Task: estimate the r²SCAN on HSE06 geometries result for a defect pair of Ca on the Ga site and P on the N site in wurtzite gallium nitride [P6₃mc, hexagonal] (charge 0, spin 1/2, about C3v symmetry, nucleus: Ga with 4 N at 1.96 to 1.97 Å, 3.06 Å from the atom with the most spin) (remark: the isotropic part lacks core polarization; in a test radical the isotropic part was over 25% off the all-electron value).
Answer: A_iso(⁶⁹Ga) -10.9 MHz and Ga-69 dipolar hyperfine constant A_dip (A∥ = A_iso + 2A_dip) 0.17 MHz